Computed values

a mean-field microkinetic model on rev-vdW-DF2 (worse than guessing on published processes) predicts that thermally activated atomic layer deposition of NiAl on the Al termination of NiAl(100) by alternating exposure to Ni(N,N,N',N'-tetramethylethylenediamine)Cl2 and then AlH(CH3)2 (doses: 10 Pa for 2 s then 100 Pa for 10 s, with 5 s purges, tmeda: tetramethylethylenediamine) (remark: this model missed its lab check; growth from the precursor alone may be false; the precursor already loosens a ligand as it lands; the model has no sink for the precursor's carbon, so any that stays limits growth; saturation is unsure, as dense layers rebuild the surface; the cycles deposit an excess of the co-reactant's metal, off the film's composition, with solid C favoured; the amount may depend on the film's assumed reach; the co-reactant alone keeps depositing its own metal; not yet steady) has a net Al growth per cycle at 100 °C of 680 atoms/nm² and a net Ni growth per cycle at 100 °C of 7.6 atoms/nm².
LAK on r2SCAN geometries predicts that an O atom (bonded to 3 Ga at 1.87 to 1.97 Å) in In-Ga-O in the amorphous phase (In:Ga at. ratio 1:5) (no defects, quench #7) (remark: such values missed their lab check; a learned potential made the glass) has a NQCC C_Q for ¹⁷O of 4.10 MHz.
DFT (r2SCAN) gives Li on Zn's site next to interstitial Li in wurtzite ZnO (space group P63mc) (charge 0, Cs symmetry, local vibrational mode: the 5th highest of 8, shared by the defect's Li and Li, in a phonon gap) (remark: the structure may be metastable in r2SCAN) a mode kinetic energy fraction on the defect Li with the shorter nearest-neighbor Li–O distance of 0.38, a fraction of the mode's kinetic energy on the defect Li atom that is farther from its nearest O of 0.16, a kinetic energy distribution (KED) fraction for the more strongly contributing of 2 O atoms located 1.95 Å from the defect Li of 0.09, a fraction of the mode's kinetic energy on an O atom 1.95 Å from the defect's Li (smaller fraction of 2 such atoms) of 0.07, a fraction of the mode's kinetic energy on a Zn atom 2.56 Å from the defect's Li atom of 0.02 and a squared amplitude of the normalised mass-weighted eigenvector on one O atom at a distance of 1.82 Å from the defect Li of 0.02.
harmonic transition-state theory on optB88-vdW//rev-vdW-DF2 predicts that the cyclo[CH(SiI2)CHCHCHCH]* → cyclo[CH(SiI)CHCHCHCH]* + I* step on ZrSi2(021) (Si termination, axes c < a < b) (remark: the same calculation in rev-vdW-DF2 missed its lab check on barriers; the saddle is mainly another motion than the bond's breaking) has a decadic logarithm of the forward rate coefficient in s⁻¹ at 200 °C of 11.6, a decadic logarithm of the forward rate coefficient in s⁻¹ at 300 °C of 11.8, a decadic logarithm of the forward rate coefficient in s⁻¹ at 400 °C of 12.0 and a log10 of the reverse rate constant in s⁻¹ at 300 °C, per site at unit coverages of 3.9.
RPBE//rev-vdW-DF2 gives Al(N(CH3)2)3 adsorbed on Al/Sc-terminated Al3Sc(111) precovered with 2.0 acac per nm² (2.03 nm² cell, acac: acetylacetonate) (remark: the same calculation in rev-vdW-DF2 missed its lab check on clean surfaces; the layer rearranges into a higher form than its reference, and a lower one may exist) an adsorption energy ΔE_ads (exothermic negative) of 0.42 eV and a shift in adsorption energy vs. the clean surface (positive if weaker) of 0.74 eV.
PBEsol on r2SCAN geometries predicts that vacancy-mediated beryllium diffusion in RuSi (space group Pm-3m) (Ru sublattice, paired with V_Ru, rich limits at the elemental references or the onset of spontaneous vacancy formation, other compounds not considered) (remark: the same calculation in r2SCAN missed its lab check; an upper bound; diffusion in real samples may be far faster) has an activation energy of diffusion with equilibrium vacancies, Ru-rich of 4.76 eV and an activation energy of diffusion with equilibrium vacancies, Si-rich of 3.84 eV.
r2SCAN with semicore states predicts that an O atom (bonded to 2 In and 2 Zn at 1.95 to 2.21 Å) in In-Zn-O in the amorphous phase (In:Zn at. ratio 1:5) (no defects, quench #6) (remark: such values missed their lab check; a learned potential made the glass; the sign means little, as η is near 1) has a NQCC C_Q for ¹⁷O of -2.21 MHz.
r2SCAN+rVV10 predicts that the etch step F2(g) → F (on a further H) + F (on the site's own Si), with the surface's Si-Si (the named bond) and Si-H parted, which frees HF, with the surface's Si-Si formed (the first reaction of F2 near the Si-Si back bond of (*Si)(*SiH)2SiF) on Si(110) with a monolayer of H (one on each outermost Si atom) (periodic slab with a lateral area of 1.25 nm²) (remark: its k-points omit Γ, so the gap may be too wide) has a highest occupied level of the slab relative to the vacuum level before reaction of -5.45 eV and an energy of the lowest unoccupied state of the initial slab, referenced to vacuum of -3.37 eV.
LAK ΔSCF on r2SCAN geometries gives an O atom (neighbours Zn at 1.89 Å (which has 3 O), Zn at 1.91 Å (4 O), Zn at 1.92 Å (4 O); 2.89 Å from the defect) at an O vacancy holding one H (charge -1; as H on metal; the missing O was bonded to 1 In and 3 Zn; nearest metals Zn at 1.5 Å, Zn at 1.9 Å, In at 2.2 Å, Zn at 2.7 Å and Zn at 2.9 Å) in In-Zn-O in the amorphous phase (In:Zn at. ratio 1:3) (remark: not checked against measurements; a learned potential made the glass; it may ionize in a larger cell; metals trap two of the electrons, and in HSE06 such forms are almost never as stable as charge +1; without the cell's charged background, about 0.2 eV higher per unit of positive charge) a core-electron binding energy shift ΔCEBE of O 1s from the O mean in the defect-free film of -0.13 eV.
r2SCAN+rVV10 predicts that a wurtzite-phase AlN(0001) layer between two platinum (111) contacts held at the same potential (8 cation planes thick, fcc Pt strained to fit the film, single domain, with 1/3 O added for each outermost cation at its top interface, polarized toward the top interface, planes counted from the interface that the polarization points away from) (remark: not checked against measurements; an electrode reconstructed; an interface reacted) has an average atoms-in-molecules (AIM) charge per cation in cation layer 1 of 2.40 e, an average atoms-in-molecules (AIM) charge per cation in cation layer 2 of 2.40 e, an average atoms-in-molecules (AIM) charge per cation in cation layer 3 of 2.40 e, an average atoms-in-molecules (AIM) charge per cation in cation layer 4 of 2.40 e, an average atoms-in-molecules (AIM) charge per cation in cation layer 5 of 2.40 e and an average atoms-in-molecules (AIM) charge per cation in cation layer 6 of 2.40 e.
HSE06 + a hydrogenic model with r2SCAN's band mass gives erbium on the magnesium site in MgZnO2 (space group Pmc21) (ordered alloy) (remark: the host's gap may be too narrow; this method missed its lab check; 4f levels left out) a (+1/0) donor level above the valence band of 3.78 eV and a (+1/0) donor level below the conduction band of 0.08 eV.
hybrid DFT (HSE06) gives C_O-H complex near the a-HfO2/a-InGa3Zn2O8 interface (within non-crystalline InGa3Zn2O8, 1.9 Å from interface no. 1) (remark: one site in one model; the passivant doesn't stay bonded at the defect) a M_tot (spin) for charge state +7 of 0.00 Bohr magnetons.
LAK on r2SCAN geometries gives a Zn atom (with a share of the trapped electrons; neighbours O at 1.94, 1.97 and 2.04 Å; nearest metal In at 2.66 Å; 1.74 Å from the defect) at an O vacancy (charge 0; the missing O was bonded to 2 In, 1 Ga and 1 Zn; nearest metals Zn at 1.7 Å, In at 2.1 Å, In at 2.1 Å, Ga at 2.5 Å and In at 3.3 Å) in a-In–Ga–Zn–O with cation ratio In:Ga:Zn = 1:2:1 (remark: such values missed their lab check; a learned potential made the glass; the sign means little, as η is near 1) a C_Q(⁶⁷Zn) of -9.4 MHz and an asymmetry parameter η of the electric field gradient tensor of 0.89.
r2SCAN on HSE06 geometries predicts that platinum on the gallium site in zinc blende GaAs (space group F-43m) (charge +1, spin 1, about Cs symmetry, nucleus: As with 4 Ga at 2.45 to 2.46 Å, 6.18 Å from the atom with the most spin) (remark: the ground state is unsure; sensitive to the k-mesh) has an arsenic-75 quadrupolar coupling constant C_Q of 15.2 MHz and an atomic spin population (Voronoi partitioning) of 0.024 electrons.
PBEsol on HSE06 geometries gives iridium on the titanium site in tetragonal SrTiO3 (space group I4/mcm) (charge +1, spin 1, about C1 symmetry, nucleus: Ti with 6 O at 1.86 to 2.11 Å, 3.99 Å from the atom with the most spin, mean of 2 alike) (remark: not checked against measurements; some of the distortion may be the host's own) an e²qQ/h of ⁴⁷Ti of 17.3 MHz.
r2SCAN-D4//ωB97X-D3(BJ) predicts that the gas-phase ion-pair formation e⁻ + Ti(NMe2) → Ti⁻ + NMe2⁺ (rearranged) + e⁻ (remark: not checked against measurements; a ground state's spin is unsure) has a thermochemical threshold at 0 K of 8.63 eV.
rev-vdW-DF2 predicts that the band of the Si-O stretch of O bonded to Hf and Si (one mode per cell) at the reacting site before the step O-Hf(C5H5)(NMe2)(OH)* + H2O → O-Hf(C5H5)(OH)2* + HNMe2 (earlier: HfCp(NMe2)3 binds at O-H and loses NMe2 as HNMe2, then H2O replaces the grafted group's NMe2 with OH, releasing HNMe2) on hydroxylated α-cristobalite SiO2(101) (single silanols, 4.9 OH/nm²) (lateral cell size 1.6 nm²) has an average bond length for the stretching mode of 1.613 angstrom.
dielectric-dependent r2SCAN hybrid on r2SCAN geometries predicts that Cd on Al's site at the P core of the 30° Shockley partial in AlP (space group F-43m) (Burgers vector 1/6⟨112⟩, line along ⟨110⟩, glide plane (111), core structure: glide set, with its core atoms paired along the line, one defect per 15.5 Å of line) (remark: the same calculation in r2SCAN missed its lab check in Si; includes the potential of a charged line, which depends on the cell) has a defect–dislocation binding energy for q = -1, positive for attraction of 0.65 eV.
r2SCAN+rVV10 predicts that a C atom (bonded to H and 2 O) of intact adsorbed HCOOH on fluorinated monoclinic HfO2(001), with 7.6 bridging F per nm² (coverage 0.95 per nm²) (remark: one of several forms of this termination; the surface is metastable, as it has a lower form) has a bond distance R(C–H) of 1.09 angstrom, a distance from C to its nearest bonded O neighbour of 1.25 angstrom, a longest C-O bond distance of 1.27 angstrom and a vertical distance above the highest heavy atom of the adsorbate-free surface of 2.0 angstrom.
HSE06 ΔSCF on r2SCAN geometries gives a complex of the hydrogen interstitial and niobium on the tungsten site in 2H-WSe2 (2H polytype, at the measured lattice, charge 0, atom: Nb with 1 H at 1.98 Å, 6 Se at 2.55 to 2.59 Å and 2 W at 3.27 Å, part of the defect) (remark: such values missed their lab check, which had only other elements) a ΔE_B(Nb 3d) relative to Nb_W (q = -1) of 0.69 eV.
r2SCAN+rVV10 gives isolated Zr atom on substrate-free single-layer h-BN with a 21.8° misorientation tilt boundary of pentagons and heptagons having homonuclear N-N bonds (adsorption site on approach from below) (remark: this method missed its lab check) a z coordinate relative to the sheet's mid-plane of -2.22 angstrom.
harmonic transition-state theory on rev-vdW-DF2 predicts that the CH2C* → CHC* + H* step on a θ-CuAl2(101) slab with mixed Al/Cu termination (remark: this method missed its lab check on barriers) has a log10 of the reverse rate constant in s⁻¹ at 300 °C, per site at unit coverages of 6.6.
r2SCAN on HSE06 geometries gives a complex of zinc on the aluminum site and hafnium on the aluminum site in α-Al2O3 (space group R-3c) (charge +1, spin 1/2, about C1 symmetry, nucleus: O with 2 Al at 1.86 to 1.88 Å, 1 Hf at 2.09 Å and 1 Zn at 2.12 Å, 3.99 Å from the atom with the most spin) (remark: HSE06, which gave the structure, may spread the hole too far; in a test radical the isotropic part was over 25% off the all-electron value) an isotropic part of the ¹⁷O hyperfine tensor of -24.7 MHz and an axial component of the ¹⁷O hyperfine tensor, (A∥ − A_iso)/2 of -19.6 MHz.
r2SCAN+rVV10 predicts that the removal of one surface atom as H2O(g) on initially bare rutile SnO2(110), after adsorbing 6.2 H per nm² (1.29 nm² cell) (remark: not checked against measurements; a rebuilt layer, which a real surface needn't reach; an upper bound; electrons probably enter the slab's conduction band, so it's sensitive to the cell and method; sensitive to the slab's thickness) has an energy of removal at the most favourable site found, using surface ligands where any are needed of 1.01 eV.
r2SCAN-D4/SMD//B3LYP-D4 with 12 explicit outer waters gives the reaction of [Cu(H2O)6]²⁺ with C6H15NO3 in water to give [Cu(C6H15NO3)(H2O)]²⁺ and 5 H2O (ligand, in any protonation state: triethanolamine) (remark: the same calculation in ωB97M-V/SMD missed its lab check; the method's mean absolute error on like measurements is 2.9 log units) a log10 of the stability constant at 25 °C of 13.0.
PBEsol on HSE06 geometries predicts that a complex of iron on the gallium site and aluminum on the gallium site in wurtzite GaN (0 charge state, S = 5/2, symmetry close to C1) has a N↑ − N↓ summed over all Al atoms of 0.01 electrons, a N↑ − N↓ summed over all Fe atoms of 3.83 electrons, a N↑ − N↓ summed over all Ga atoms of 0.17 electrons and a N↑ − N↓ summed over all N atoms of 0.99 electrons.
BEEF-vdW on rev-vdW-DF2 geometries gives an ordered monolayer of the phosphonic acid C12H27O3P (R-PO(OH)2 → RPO3* + H2, R = dodecyl) on pristine Ni(111) (surface density 3.85 molecules per nm², 1 in each cell) (remark: not checked against measurements; uncertain by about 0.2 μB) a m_spin(coated FM slab) − m_spin(uncoated FM slab) of 0.6 μB per molecule.
PBEsol at r2SCAN's lattice predicts that aluminum on the gallium site in beta-Ga2O3 (q = 0, 6-coordinate Ga site, point group Cs) has an average Al–O bond length over 4 bonds to the defect Al of 1.906 angstrom.
HSE06 on r2SCAN geometries predicts that Co on Al's site at the threading mixed (a+c) dislocation in AlN (space group P63mc) (1/3⟨11-23⟩ dislocation on (1-100), line parallel to [0001], energetically preferred core among those found, defect–defect distance along the line 10.0 Å) (remark: not checked against measurements) has a (-1/-2) transition level above the bulk valence band maximum for the defect in bulk material of 5.55 eV.
DFT (PBEsol) gives diffusion of the pair of substitutional Mg and a vacancy on Ni sites along the (110) twin boundary in MnP-type NiSi (remark: not checked against measurements; the defect's lowest form includes an antisite, and might come apart; a path might leave an antisite behind) a diffusion barrier along [001] of 2.15 eV, a diffusion barrier along [1-10] of 2.15 eV, a lowest activation energy for migration along the boundary minus that in the bulk of -0.13 eV and a migration barrier in the easiest direction minus the bulk's, plus the segregation energy of -1.61 eV.
RPBE predicts that Mn substituting for Si at the Σ5 (310)[001] symmetric tilt grain boundary in fluorite NiSi2 (Γ = 1/0.92 atoms/nm²) (remark: not checked against measurements) has an impurity segregation energy at the most favourable site with respect to a substitutional lattice site in bulk NiSi2 (negative = exothermic) of -0.03 eV.
PBEsol on r2SCAN geometries predicts that Mo migration by the interstitial mechanism in VN (space group P-6m2) (remark: not checked against measurements; a lower path may be missing) has a migration energy in the (001) plane of 2.59 eV, an upper bound on the 3D migration barrier of 3.18 eV, a solution energy at the highest saddle point, relative to bulk Mo of 13.23 eV and an activation energy for migration as a true interstitial, with no stop on a host atom's site of 1.47 eV.